First-principles data

Crystal	Case	Functional	Remark	Result
gaseous MnI⁻	sextet, anion of: manganese monoiodide	ωB97X-D3(BJ)	-	zero-point energy correction 0.004 eV; harmonic vibrational wavenumber 66 cm^-1
gaseous HfF4(PH3)	name: tetrafluoro(phosphine)hafnium	ωB97X-D3(BJ)	-	zero-point energy correction 0.950 eV
gaseous Ga(acac)2⁻	singlet, rearranged, anion of: bis(acetylacetonato)gallium	ωB97X-D3(BJ)	-	zero-point energy correction 6.105 eV
gaseous PFBr2	name: dibromofluorophosphine	ωB97X-D3(BJ)	-	zero-point energy correction 0.146 eV
gaseous HfCpMe⁻	doublet, anion of: (cyclopentadienyl)(methyl)hafnium	ωB97X-D3(BJ)	-	zero-point energy correction 3.127 eV
gaseous RuF(CO)⁺	triplet, cation of: carbonylfluororuthenium	ωB97X-D3(BJ)	a ground state's spin is unsure	zero-point energy correction 0.274 eV
gaseous Sb(CF3)2⁺	singlet, rearranged, cation of: bis(trifluoromethyl)antimony	ωB97X-D3(BJ)	-	zero-point energy correction 0.722 eV
gaseous NBr⁻	quartet, in loosely held pieces, anion of: nitrogen monobromide	ωB97X-D3(BJ)	-	zero-point energy correction 0.007 eV; harmonic vibrational wavenumber 114 cm^-1
gaseous HOF	name: hypofluorous acid	ωB97X-D3(BJ)	-	zero-point energy correction 0.388 eV
gaseous Co(NH2)2⁻	triplet, anion of: diamidocobalt	ωB97X-D3(BJ)	-	zero-point energy correction 1.283 eV; lowest harmonic frequency 142 cm^-1; highest harmonic frequency 3568 cm^-1
gaseous HfCl2(OiPr)⁻	singlet, anion of: dichloro(isopropoxo)hafnium	ωB97X-D3(BJ)	-	zero-point energy correction 2.708 eV
gaseous GeBr3	name: tribromogermyl radical	ωB97X-D3(BJ)	-	zero-point energy correction 0.076 eV